A Cl atom (in Cl3OW; bonded to W, and to Ru of the surface) of reacted WOCl4 (split into Cl3OW (on Ru) and Cl (on Ru)) on bare Ru(0001) (coverage 0.99 per nm²) was studied in PBEsol ΔSCF on r2SCAN+rVV10 geometries (remark: not checked against measurements; other products may be lower), where its Cl 2p3/2 core-level shift (CLS) from Cl bound to W in gas-phase WOCl4 after conversion to the vacuum scale by adding the adsorbate-free surface's work function equals -1.68 eV.
An O atom (bonded to 1 In and 2 Ga; 3.80 Å from the defect) at interstitial H (charge -1; as H on metal; nearest metals Zn at 1.8 Å, In at 1.9 Å, Ga at 2.6 Å, Zn at 2.7 Å and Ga at 3.4 Å) in underdense amorphous InGaZnO4 of density 5.53 g/cm³ was studied in HSE06 on r2SCAN geometries (remark: such values missed their lab check; a learned potential made the glass; usually not the lowest form at this charge), where its ¹⁷O C_Q equals 4.89 MHz.
Sn_Al in ruthenium aluminide (RuAl) (Pm-3m, no. 221) was studied in RPBE on r2SCAN geometries (remark: not checked against measurements), where its defect formation energy of dissolved Sn, chemical potentials fixed by bulk Sn and bulk Al equals 1.29 eV.
Within PBEsol at r2SCAN's lattice, Al on La's site in hexagonal La2O3 (P-3m1) (charge 0, C3 but nearly C3v symmetry, local vibrational mode: the highest of 3, 2-fold degenerate) (remark: its lab check passed, but had no case like this) is found to have a mode frequency (harmonic) of 652 cm⁻¹.
Si_i in zincblende SiGe (an ordered alloy, charge +2, Td symmetry, local vibrational mode: the 2nd highest of 2 found about its light atoms, mostly of atoms other than the defect's Si, 3-fold degenerate, in a phonon gap) was studied in r2SCAN meta-GGA (remark: its lab check passed, but had no case like this; further local modes may be missing), where its mode frequency (harmonic) equals 330 cm⁻¹, its harmonic frequency calculated in the 64-atom host supercell with one k-point equals 332 cm⁻¹ and its harmonic wavenumber for ²⁸Si → ³⁰Si isotopic substitution at the Si atom of the defect equals 330 cm⁻¹.
Within r2SCAN+rVV10//rev-vdW-DF2, the conversion of adsorbed Al(C2H5)2 and adsorbed ScCl3 into adsorbed Al(C2H5)2Cl and adsorbed ScCl2 on Al/Sc-terminated Al3Sc(111) (remark: this method puts whole depositions too far uphill) is found to have a ΔE of reaction with adsorbates at infinite separation of 0.77 eV.
Within ωB97M-V//ωB97X-D3(BJ), gaseous TiCl4(NH3) (name: amminetetrachlorotitanium) is found to have a contribution of chlorine 3p atomic orbitals to the molecular orbital that loses an electron on vertical ionization of 98 % and a root-mean-square radius of the orbital emptied on vertical ionisation of 2.1 angstrom.
Within r2SCAN-D4/SMD//B3LYP-D4 with 12 explicit outer waters, the aqueous equilibrium [Cr(H2O)6]³⁺ + C3H4N2 ⇌ [Cr(C3H4N2)(H2O)5]³⁺ + H2O (ligand, in any protonation state: pyrazole) (remark: the same calculation in ωB97M-V/SMD missed its lab check; the method's mean absolute error on like measurements is 1.9 log units) is found to have a decadic logarithm of the complexation constant at 25 °C of 3.6.
Within r2SCAN+rVV10, the band of the twist of GeH2 bonded to two Si (mixed with the wag of GeH2 bonded to two Si; one mode per cell) at the reacting site before the step Cl* + H* → HCl(g) (with one atom from each of two neighbouring top atoms that aren't dimerised (SiH-Cl and GeH-H); each site atom also has an outer H) on Si(001)-(2×1):H surface (termination intact outside the sites involved) (simulation cell of 2.4 nm²) is found to have a harmonic normal-mode frequency of 574 cm⁻¹ and a harmonic frequency of the deuterated isotopologue (D replacing H) of 407 cm⁻¹.
Tl2Ba (P63/mmc, no. 194) (at the r2SCAN equilibrium geometry) was studied in LAK, where its average carrier speed at the Fermi level equals 7.03 ×10⁵ m/s.
Within r2SCAN meta-GGA, Co in place of Si at the Σ = 5 (310) symmetric tilt grain boundary (tilt axis [001]) in fluorite CoSi2 (boundary-plane supercell of 0.89 nm² containing one antisite atom) (remark: not checked against measurements; the host has moments that may be an artifact; the fracture surfaces are metastable) is found to have a Rice-Wang strengthening energy per antisite atom (positive = strengthening, negative = embrittling), antisite atom remaining in its as-cleaved surface site of -0.33 eV, a change in the work of separation per area (antisite atom left where the cleavage finds it) of -0.06 J/m² and a free-surface segregation energy from a substitutional site in bulk CoSi2 (negative if bound) (antisite atom left where the cleavage finds it) of -1.49 eV.
a stack of orthorhombic HfO2(100) on amorphous SiO2 (interface 1) was studied in HISS (remark: one small model of the interface; the same calculation in HSE06 missed its lab check), where its valence band offset (VBM of orthorhombic HfO2 less that of amorphous SiO2) equals 0.60 eV and its conduction band offset (CBM of amorphous SiO2 less that of orthorhombic HfO2) equals 1.03 eV.
Within HSE06 on r2SCAN geometries, a Ga atom (bonded to 4 O; 3.03 Å from the defect) at interstitial H (charge -1; as a hydroxyl; nearest metals Zn at 2.4 Å, Zn at 2.4 Å, In at 2.6 Å, In at 2.7 Å and In at 2.9 Å) in amorphous multicomponent oxide with In, Ga and Zn cations in a mole ratio of 3:1:2 (remark: such values missed their lab check; a learned potential made the glass; the structure isn't a minimum in HSE06; it may ionize in a larger cell; metals trap two of the electrons, and in HSE06 such forms are almost never as stable as charge +1; includes a lasting rearrangement of the glass; the sign means little, as η is near 1) is found to have a gallium-71 quadrupolar coupling C_Q of -11.9 MHz.
A Ga atom (neighbours O at 1.87, 1.88, 1.97 and 2.16 Å; nearest metal Ga at 2.64 Å; 1.68 Å from the defect) with the most spin in its sphere at an O vacancy (charge +1; the missing O was bonded to 1 In and 2 Ga; nearest metals Ga at 1.7 Å, Ga at 2.0 Å, In at 2.3 Å, In at 3.5 Å and In at 3.5 Å) in amorphous In-Ga-O with In:Ga = 1:1 was studied in HSE06 on r2SCAN geometries (remark: a learned potential made the glass; this form is never the stable one in HSE06), where its s-orbital spin population in the atom's PAW sphere equals 0.079 electrons, its p-orbital spin population in the atom's PAW sphere equals 0.080 electrons and its d-orbital spin population in the atom's PAW sphere equals 0.012 electrons.
aq. H2O2 oxidation of Al(OH)2(H2O)-SbH2 (Al-Sb bond, AlSb cluster model) (stepwise oxidation mechanism, 3 additional explicit waters, etchant concentration 1 mol/L) was studied in PBE0-D3(BJ)/SMD//B3LYP-D4 (remark: this method missed its lab check; includes the metal's uptake of water; the metal may hold too few waters), where its G_rel of the reactant complex (RC) at 25 °C, with the infinitely separated reactants set to zero equals -11.9 kJ mol⁻¹, its ΔG‡(TS1) vs. separated reactants (Al–O formation, 25 °C) equals 10.2 kJ mol⁻¹, its ΔG of the first intermediate (bond unbroken, new non-aqua ligand on the metal) vs. separated reactants at 25 °C equals 9.5 kJ mol⁻¹, its Gibbs free energy change from the isolated reactants to the second transition state (involving 3 H transfers) at 25 °C equals 26.3 kJ mol⁻¹, its ΔG of the second intermediate vs. separated reactants (bond intact, new ligand other than H2O on the metal, 25 °C) equals -8.1 kJ mol⁻¹ and its Gibbs energy of the third transition state relative to the separated reactants (Sb-O forms, Al-Sb breaks, O-O breaks and H transfer, 25 °C) equals 34.3 kJ/mol.
an adlayer of atomic Si on Rh(111) (1.01 nm² cell) was studied in rev-vdW-DF2, where its work function of the adsorbate-covered surface at 1.0 per nm² equals 5.30 eV, its mean Bader partial charge summed over each adsorbate, at 1.0 adsorbates per square nanometer equals 0.81 e, its work function of the adsorbate-covered surface at 4.0 per nm² equals 5.05 eV, its mean Bader partial charge summed over each adsorbate, at 4.0 adsorbates per square nanometer equals 0.79 e, its work function of the adsorbate-covered surface at 6.0 per nm² equals 5.05 eV and its mean Bader partial charge summed over each adsorbate, at 6.0 adsorbates per square nanometer equals 0.72 e.
The band of the rock of CH3 bonded to Si (mixed with the antisymmetric Si-C stretch of CH3 bonded to Si; the 3rd highest in wavenumber of 3 such; 2 modes per cell) at the reacting site after the step O-H* + SiMe3(NMe2) → O-SiMe3* + HNMe2 on hydroxylated MgO(111), with 13.1 bridging OH per nm² (0.9 nm² cell) was studied in rev-vdW-DF2 (remark: such values missed their lab check in r2SCAN+rVV10; the product may have lower forms), where its intensity-weighted mean harmonic frequency equals 640 cm⁻¹.
Within r2SCAN with spin–orbit coupling, ScPtGe (Pnma) (r2SCAN structure, axes b < a < c) is found to have a ballistic conductance per unit area across the (111) plane of 0.455 ×10¹⁵ S/m².
The (Va_N + Va_Ga) complex in gallium(III) nitride (GaN) (charge +2, spin 1, about Cs symmetry, nucleus: Ga with 4 N at 1.87 to 1.97 Å, 4.67 Å from the atom with the most spin) was studied in PBEsol on HSE06 geometries (remark: the isotropic part lacks core polarization), where its A_iso(⁶⁹Ga) equals -17.4 MHz and its axial hyperfine coupling constant b of ⁶⁹Ga (with A∥ = a + 2b) equals 1.58 MHz.
The reaction [C2H6N]* + HfCl4 → Cl* + [C2H6N]HfCl3 at a full inhibitor layer of tris(dimethylamino)(methyl)silane (bound by SiMe(NMe2)3 → SiC5H15N2* + C2H6N*; 1.3 per nm²) on bare W(110) surface (1.48 nm² supercell, gas pressure 10 Pa) was studied in transition-state theory on rev-vdW-DF2//r2SCAN+rVV10 (remark: not checked against measurements; an unconfirmed saddle; with estimated vibrations), where its log10 of the rate constant from the adsorbed state in s⁻¹ at 250 °C equals -4.4.
the gas-phase dissociative ionization e⁻ + HfCp2(OH)2 → HfCp(OH)2⁺ + Cp + 2 e⁻ was studied in B2GP-PLYP-D3(BJ)//ωB97X-D3(BJ) (remark: not checked against measurements), where its reaction threshold energy from thermochemistry at 0 K equals 9.67 eV.
The reaction O-H* + Ru(acac)3 → O-Ru(acac)2* + Hacac (Ru(acac)3 = tris(acetylacetonato)ruthenium) on amorphous WO3 with 4.1 OH per nm² (a model of tungsten's native oxide) (1.46 nm² cell) was studied in r2SCAN+rVV10 (remark: not checked against measurements; one patch of a glass that a learned potential made), where its reaction energy between isolated reactants and isolated products equals -1.28 eV.
Within scalar-relativistic r2SCAN, a pair of neutral Ru and Pt atoms in vacuum (lowest-energy electronic state found) is found to have a relative energy E_rel of the second-lowest vs. the lowest electronic configuration found at 0.4 Å of 0.46 eV, a relative energy E_rel of the second-lowest vs. the lowest electronic configuration found at 0.45 Å of 0.37 eV, a relative energy E_rel of the second-lowest vs. the lowest electronic configuration found at 0.5 Å of 0.19 eV, a relative energy E_rel of the second-lowest vs. the lowest electronic configuration found at 0.6 Å of 0.18 eV, a relative energy E_rel of the second-lowest vs. the lowest electronic configuration found at 0.7 Å of 0.38 eV and a relative energy E_rel of the second-lowest vs. the lowest electronic configuration found at 0.8 Å of 0.19 eV.
Shear displacement of 1/2[110] across the (001) slip plane in TiPt3 (Pm-3m, no. 221) (slip between atomic layers separated by 1.96 Å) was studied in RPBE on r2SCAN geometries (remark: not checked against measurements), where its unstable stacking fault energy γ_usf with relaxation only normal to the slip plane equals 837 mJ/m² and its γ-surface energy at the full slip vector, atoms relaxed only perpendicular to the slip plane equals -21.9 mJ/m².
Within ωB97M-V//ωB97X-D3(BJ), the gas-phase ion-pair formation e⁻ + SiH2(NsBu2) → SiH(NsBu2)⁺ + H⁻ + e⁻ (remark: not checked against measurements) is found to have a reaction threshold energy from thermochemistry at 0 K of 8.89 eV.
Within r2SCAN meta-GGA, Mo_i in monoclinic hafnium dioxide (ground-state configuration in each charge state) (remark: not checked against measurements) is found to have a defect relaxation volume in charge state +1 at EF = E_VBM of 17.2 Å^3 and a relaxation volume for q = +1, EF at the CBM of 18.1 Å^3.
Within r2SCAN+rVV10, a freestanding (100)-oriented monoclinic ZrO2 (P21/c) thin film with a thickness of 6 cation layers (2 HF(ads) per side per cell, cell area 28 Å²) (remark: not checked against measurements) is found to have a vertical distance from cation layer 1 to cation layer 2, counted from the surface and averaged over the upper and lower faces of 2.268 angstrom, a vertical distance from cation layer 2 to cation layer 3, counted from the surface and averaged over the upper and lower faces of 2.801 angstrom and a vertical distance from cation layer 3 to cation layer 4, counted from the surface and averaged over the upper and lower faces of 2.264 angstrom.
A vacancy of Sn next to interstitial H in rutile SnO2 (P42/mnm) (charge -2, spin 1/2, about C1 symmetry, nucleus: Sn with 6 O at 1.95 to 2.09 Å, 4.74 Å from the atom with the most spin) was studied in HSE06 hybrid DFT (remark: the isotropic part lacks core polarization), where its Fermi contact term of the ¹¹⁹Sn hyperfine interaction equals 12.2 MHz and its anisotropic ¹¹⁹Sn hyperfine coupling constant b (A∥ = a + 2b) equals -0.91 MHz.
Within ωB97M-V//ωB97X-D3(BJ), gaseous SnF4(OMe2) (name: (dimethyl ether)tetrafluorotin) is found to have a cation relaxation energy, E(relaxed) − E(at neutral geometry), for a cation in loosely bound fragments of -1.48 eV and an energy of the optimised anion (weakly bound fragments) relative to the anion at the neutral geometry of -1.38 eV.
Within ωB97X-D3(BJ), the gas-phase ligand-exchange reaction RhCl3 + BH3 → RhHCl2 + BH2Cl (remark: a ground state's spin is unsure) is found to have an internuclear separation of the reacting Rh–Cl bond in the first reactant of 2.16 angstrom, a first-reactant Mayer bond order for the Rh–Cl bond that undergoes reaction of 1.09 and a Hirshfeld charge of Rh in the first reactant of 0.47 e.
Within r2SCAN with HSE06 band edges, interstitial Mo in ceria (CeO2) (Fm-3m) (remark: a lower state may be missing; an unsure finite-size correction) is found to have an E_ZPL (electron capture, initial charge +4) of 1.90 eV, a Franck-Condon shift dFC for capture of an electron by a center of charge +4 of 0.29 eV, a mean phonon energy ħω for electron capture at q = +4 of 47 meV, a Huang–Rhys factor (lower bound) for electron capture in the +4 charge state of 6.2, a classical barrier for electron capture by multiphonon emission at a center of charge +4 of 2.20 eV and a photoluminescence linewidth at 300 K for recombination of a conduction-band electron with the defect in charge state +4 of 0.33 eV.
rock salt Al0.75Sc0.25N with Ga on 8.33% of the cation sites (stress-free, one quasi-random Al32Sc12Ga4N48 cell) was studied in r2SCAN+rVV10, where its ECN of Al equals 5.9, its mean bond distance of Al to its bonded neighbours equals 2.059 angstrom, its ECN of Sc equals 5.9, its mean bond distance of Sc to its bonded neighbours equals 2.156 angstrom, its ECN of Ga equals 5.9 and its mean bond distance of Ga to its bonded neighbours equals 2.098 angstrom.